Simulation summary

low-density non-crystalline InGaZnO4 (mass density 4.75 g/cm³), Ga atom (neighbours O at 1.81, 1.82 and 1.83 Å; nearest metal In at 3.14 Å; 1.89 Å from the defect) at an O vacancy (charge +1; the missing O was bonded to 2 In and 1 Ga; nearest metals Ga at 1.9 Å, In at 2.0 Å, In at 2.5 Å, Ga at 3.3 Å and In at 3.7 Å) | HSE06 on r2SCAN geometries (remark: not checked against measurements; a learned potential made the glass; this method's Ga and In couplings were 30 to 70% too small in two measured radicals; the isotropic part lacks core polarization; this form is never the stable one in HSE06) | a_iso for ⁶⁹Ga: 476 MHz | smallest-magnitude principal value of the ⁶⁹Ga hyperfine tensor: 436 MHz | ⁶⁹Ga hyperfine coupling Ayy (intermediate-magnitude principal value): 437 MHz | ⁶⁹Ga hyperfine coupling Azz (largest-magnitude principal value): 557 MHz
amorphous Ga-Zn oxide (Ga:Zn = 5:1), Ga atom (neighbours O at 1.81, 1.85, 1.91 and 1.98 Å; nearest metal Zn at 2.95 Å; 2.09 Å from the defect) at an O vacancy (charge +1; the missing O was bonded to 2 Ga and 1 Zn; nearest metals Ga at 1.8 Å, Ga at 2.1 Å, Zn at 2.4 Å, Ga at 2.8 Å and Ga at 3.2 Å) | HSE06 on r2SCAN geometries (remark: not checked against measurements; a learned potential made the glass; this method's Ga and In couplings were 30 to 70% too small in two measured radicals; the isotropic part lacks core polarization; this form is never the stable one in HSE06) | a_iso for ⁶⁹Ga: 149 MHz | smallest-magnitude principal value of the ⁶⁹Ga hyperfine tensor: 143 MHz | ⁶⁹Ga hyperfine coupling Ayy (intermediate-magnitude principal value): 143 MHz | ⁶⁹Ga hyperfine coupling Azz (largest-magnitude principal value): 161 MHz
amorphous Ga2O3, Ga atom (neighbours O at 1.84, 1.87, 1.91 and 1.93 Å; nearest metal Ga at 2.94 Å; 1.76 Å from the defect) at an O vacancy (charge +1; the missing O was bonded to 3 Ga; nearest metals Ga at 1.7 Å, Ga at 1.8 Å, Ga at 2.1 Å, Ga at 3.1 Å and Ga at 3.1 Å) | r²SCAN (remark: not checked against measurements; a learned potential made the glass; this method's Ga and In couplings were 30 to 70% too small in two measured radicals; the isotropic part lacks core polarization; this form is never the stable one in HSE06) | a_iso for ⁶⁹Ga: 269 MHz | smallest-magnitude principal value of the ⁶⁹Ga hyperfine tensor: 257 MHz | ⁶⁹Ga hyperfine coupling Ayy (intermediate-magnitude principal value): 258 MHz | ⁶⁹Ga hyperfine coupling Azz (largest-magnitude principal value): 293 MHz
amorphous InGaZnO_x (In/Ga/Zn molar ratio 3/2/1), Ga atom (neighbours O at 1.80, 1.85 and 1.88 Å; nearest metal Ga at 2.73 Å; 1.9 Å from the defect) at an O vacancy (charge +1; the missing O was bonded to 2 In and 2 Ga; nearest metals Ga at 1.8 Å, Ga at 1.9 Å, In at 2.2 Å, In at 2.4 Å and Ga at 3.5 Å) | HSE06 on r2SCAN geometries (remark: not checked against measurements; a learned potential made the glass; this method's Ga and In couplings were 30 to 70% too small in two measured radicals; the isotropic part lacks core polarization; this form is never the stable one in HSE06) | a_iso for ⁶⁹Ga: 486 MHz | smallest-magnitude principal value of the ⁶⁹Ga hyperfine tensor: 433 MHz | ⁶⁹Ga hyperfine coupling Ayy (intermediate-magnitude principal value): 442 MHz | ⁶⁹Ga hyperfine coupling Azz (largest-magnitude principal value): 584 MHz
a-InGaO (In:Ga = 1:5), Ga atom (neighbours O at 1.83, 1.91 and 1.91 Å; nearest metal Ga at 3.04 Å; 1.8 Å from the defect) with the most spin in its sphere at an O vacancy (charge +1; the missing O was bonded to 3 Ga; nearest metals Ga at 1.8 Å, Ga at 1.8 Å, Ga at 2.1 Å, Ga at 3.6 Å and Ga at 3.7 Å) | r²SCAN (remark: not checked against measurements; a learned potential made the glass; this method's Ga and In couplings were 30 to 70% too small in two measured radicals; the isotropic part lacks core polarization; this form is never the stable one in HSE06) | a_iso for ⁶⁹Ga: 2462 MHz | smallest-magnitude principal value of the ⁶⁹Ga hyperfine tensor: 2395 MHz | ⁶⁹Ga hyperfine coupling Ayy (intermediate-magnitude principal value): 2398 MHz | ⁶⁹Ga hyperfine coupling Azz (largest-magnitude principal value): 2592 MHz
amorphous InGaZnO_x (In/Ga/Zn molar ratio 1/3/6), Ga atom (neighbours O at 1.83, 1.83 and 1.90 Å; nearest metal Zn at 2.79 Å; 1.55 Å from the defect) with the most spin in its sphere at an O vacancy (charge +1; the missing O was bonded to 1 Ga and 3 Zn; nearest metals Ga at 1.6 Å, Zn at 2.0 Å, Zn at 2.0 Å, Zn at 2.6 Å and Zn at 3.5 Å) | HSE06 on r2SCAN geometries (remark: not checked against measurements; a learned potential made the glass; this method's Ga and In couplings were 30 to 70% too small in two measured radicals; the isotropic part lacks core polarization; this form is never the stable one in HSE06) | a_iso for ⁶⁹Ga: 1700 MHz | smallest-magnitude principal value of the ⁶⁹Ga hyperfine tensor: 1623 MHz | ⁶⁹Ga hyperfine coupling Ayy (intermediate-magnitude principal value): 1623 MHz | ⁶⁹Ga hyperfine coupling Azz (largest-magnitude principal value): 1853 MHz
a-GaZnO (Ga:Zn = 1:1), Ga atom (neighbours O at 1.82, 1.84, 1.84 and 1.88 Å; nearest metal Zn at 3.01 Å; 4.8 Å from the defect) at an O vacancy (charge +1; the missing O was bonded to 2 Ga and 1 Zn; nearest metals Ga at 1.8 Å, Zn at 2.2 Å, Ga at 2.9 Å, Zn at 2.9 Å and Ga at 3.2 Å) | r²SCAN (remark: not checked against measurements; a learned potential made the glass; this method's Ga and In couplings were 30 to 70% too small in two measured radicals; the isotropic part lacks core polarization; this form is never the stable one in HSE06) | a_iso for ⁶⁹Ga: 49.4 MHz | smallest-magnitude principal value of the ⁶⁹Ga hyperfine tensor: 46.4 MHz | ⁶⁹Ga hyperfine coupling Ayy (intermediate-magnitude principal value): 47.1 MHz | ⁶⁹Ga hyperfine coupling Azz (largest-magnitude principal value): 54.7 MHz
a-GaZnO (Ga:Zn = 1:2), metal with the most spin at an O vacancy holding one H (charge 0; with one electron trapped on metals) | LAK on r2SCAN geometries (remark: not checked against measurements; a learned potential made the glass; the isotropic part lacks core polarization; such forms are almost never the stable ones; some sites may ionize in a larger cell) | isotropic ⁶⁹Ga hyperfine coupling (mean over 8 sites where that is Ga): 2151 MHz | isotropic ⁶⁹Ga hyperfine coupling (lowest of 8 sites where that is Ga): 1093 MHz | isotropic ⁶⁹Ga hyperfine coupling (highest of 8 sites where that is Ga): 3280 MHz | scatter (1σ) of the isotropic ⁶⁹Ga hyperfine coupling (over 8 sites where that is Ga): 766 MHz
amorphous InGaZnO_x (In/Ga/Zn molar ratio 1/1/4), Ga atom (neighbours O at 1.81, 1.82 and 1.93 Å; nearest metal Zn at 2.96 Å; 1.62 Å from the defect) with the most spin in its sphere at an O vacancy (charge +1; the missing O was bonded to 2 Ga and 1 Zn; nearest metals Ga at 1.6 Å, Zn at 1.8 Å, Ga at 2.0 Å, Ga at 3.3 Å and Ga at 3.4 Å) | HSE06 on r2SCAN geometries (remark: not checked against measurements; a learned potential made the glass; it may ionize in a larger cell; this method's Ga and In couplings were 30 to 70% too small in two measured radicals; the isotropic part lacks core polarization; this form is never the stable one in HSE06) | a_iso for ⁶⁹Ga: 1486 MHz | smallest-magnitude principal value of the ⁶⁹Ga hyperfine tensor: 1425 MHz | ⁶⁹Ga hyperfine coupling Ayy (intermediate-magnitude principal value): 1428 MHz | ⁶⁹Ga hyperfine coupling Azz (largest-magnitude principal value): 1604 MHz
amorphous InGaZnO_x (In/Ga/Zn molar ratio 1/4/1), Ga atom (neighbours O at 1.81, 1.88, 1.93 and 1.95 Å; H at 2.13 Å; nearest metal Ga at 2.86 Å; 2.13 Å from the defect) at interstitial H (charge 0; as H on metal; nearest metals Zn at 1.7 Å, Ga at 2.1 Å, Ga at 2.6 Å, Ga at 2.7 Å and Ga at 3.1 Å) | r²SCAN (remark: a learned potential made the glass; this method's Ga and In couplings were 30 to 70% too small in two measured radicals; the isotropic part lacks core polarization; this form is never the stable one in HSE06) | a_iso for ⁶⁹Ga: -92.0 MHz | smallest-magnitude principal value of the ⁶⁹Ga hyperfine tensor: -87.0 MHz | ⁶⁹Ga hyperfine coupling Ayy (intermediate-magnitude principal value): -93.0 MHz | ⁶⁹Ga hyperfine coupling Azz (largest-magnitude principal value): -95.0 MHz
a-GaZnO (Ga:Zn = 2:1), Ga atom (neighbours O at 1.80, 1.82, 1.87 and 1.91 Å; nearest metal Ga at 3.20 Å; 4.25 Å from the defect) at an O vacancy (charge +1; the missing O was bonded to 2 Ga and 1 Zn; nearest metals Zn at 1.9 Å, Ga at 1.9 Å, Ga at 2.5 Å, Ga at 3.1 Å and Ga at 3.2 Å) | HSE06 on r2SCAN geometries (remark: not checked against measurements; a learned potential made the glass; this method's Ga and In couplings were 30 to 70% too small in two measured radicals; the isotropic part lacks core polarization; this form is never the stable one in HSE06) | a_iso for ⁶⁹Ga: 55.3 MHz | smallest-magnitude principal value of the ⁶⁹Ga hyperfine tensor: 51.9 MHz | ⁶⁹Ga hyperfine coupling Ayy (intermediate-magnitude principal value): 52.2 MHz | ⁶⁹Ga hyperfine coupling Azz (largest-magnitude principal value): 62.0 MHz
amorphous InGaZnO_x (In/Ga/Zn molar ratio 3/1/2), Ga atom (neighbours O at 1.89, 1.92, 1.95, 2.00 and 2.11 Å; nearest metal Zn at 2.81 Å; 4.25 Å from the defect) at interstitial H (charge 0; as H on metal; nearest metals Zn at 1.7 Å, Zn at 1.9 Å, Zn at 2.7 Å, In at 3.0 Å and Zn at 3.1 Å) | r²SCAN (remark: a learned potential made the glass; the structure isn't a minimum in HSE06; this method's Ga and In couplings were 30 to 70% too small in two measured radicals; the isotropic part lacks core polarization; this form is never the stable one in HSE06) | a_iso for ⁶⁹Ga: 31.3 MHz | smallest-magnitude principal value of the ⁶⁹Ga hyperfine tensor: 27.7 MHz | ⁶⁹Ga hyperfine coupling Ayy (intermediate-magnitude principal value): 28.9 MHz | ⁶⁹Ga hyperfine coupling Azz (largest-magnitude principal value): 37.4 MHz